{"compound": "Ir(111) with adsorbed cyclo-CCH(O)CH2CH2CCHCH2CH", "method": "rev-vdW-DF2", "shortest interfacial O–Ir bond, adsorbate O to surface Ir [Å]": 1.98, "shortest interfacial C–Ir bond, adsorbate C to surface Ir [Å]": 2.09, "O-C bond length of the adsorbed species [Å]": 1.42, "maximum C–C bond distance in the adsorbate [Å]": 1.54}